{"formula": "YPd6Sb", "sg": "P4/mmm, No. 123", "case": "uniaxial [001] strain of +2.4%", "xc": "r²SCAN", "average Poisson strain [%]": -0.831}